Computed values

ordered In0.5Al0.5S (Pnma) by rVV10 → formation energy -0.90 eV atom⁻¹
VW3 (Fm-3m) by r²SCAN → formation energy -0.09 eV atom⁻¹
RuRh2Co (P4/mmm) by MACE-MPA-0 (machine-learned potential) → formation energy 0.07 eV atom⁻¹
La3Ag2Al7 (R-3m) by r²SCAN+rVV10 (remark: doubtful: it includes the strain energy of another functional's geometry) → formation energy -0.50 eV atom⁻¹
NaBH3 (P-1) by GGA-PBEsol → formation energy -0.31 eV atom⁻¹
ordered WS1.5Te0.5 (Cm) by rVV10 → formation energy -0.64 eV atom⁻¹
BaAg5Zn2 (Immm) by PET-OMAD-S (machine-learned potential) → formation energy -0.07 eV atom⁻¹
Au2Ga2Sn (P63/mmc) by r²SCAN → formation energy -0.20 eV atom⁻¹
RuRh (P-3m1) by vdW-DF2 (remark: doubtful: it includes the strain energy of another functional's geometry) → formation energy 0.12 eV atom⁻¹
SrCaSn (F-43m) by r²SCAN → formation energy -0.74 eV atom⁻¹
MgPbSe2 (R3m) by r²SCAN → formation energy -0.98 eV atom⁻¹
Ni4Zn (I4/m) by optPBE-vdW (remark: doubtful: it includes the strain energy of another functional's geometry) → formation energy -0.08 eV atom⁻¹
ordered Hf5Zn2Al0.5Ga0.5 (Cmmm) by GGA-PBEsol (remark: doubtful: it relaxed to a cell whose proportions differ from the given one's by over 8%) → formation energy -0.23 eV atom⁻¹
RhAsS (P213) by r²SCAN → formation energy -0.75 eV atom⁻¹
Mg2In7 (P-31m) by GGA-PBEsol → formation energy -0.04 eV atom⁻¹
MgCuP (P4/nmm) by PET-OMat-S (machine-learned potential) → formation energy -0.43 eV atom⁻¹
Ir2BiSbSe2 (P21) by HSE → formation energy -0.55 eV atom⁻¹
Mg2FeGa3 (Cmcm) by HSE (remark: doubtful: it includes the strain energy of another functional's geometry) → formation energy -0.12 eV atom⁻¹
Ag2SnSeTe2 (Cmc21) by N12 (remark: doubtful: it includes the strain energy of another functional's geometry) → formation energy -0.12 eV atom⁻¹
ordered In0.4Ga0.2Al0.4Sb (I-4m2) by PBEsol+D3 (remark: doubtful: it includes the strain energy of another functional's geometry) → formation energy -0.09 eV atom⁻¹
Hg2Mo2Ni3Ir (I4mm) by PET-OMat-S (machine-learned potential) → formation energy 0.11 eV atom⁻¹
HgZn2S3 (P3m1) by TM (remark: doubtful: it includes the strain energy of another functional's geometry) → formation energy -0.52 eV atom⁻¹
dizirconium carbide (R-3m) by HSE (remark: doubtful: it includes the strain energy of another functional's geometry) → formation energy -0.76 eV atom⁻¹
Ag2RhBr6 (P-31m), atomically thin sheet, 1 layer by r²SCAN+D3(BJ) → formation energy -0.55 eV atom⁻¹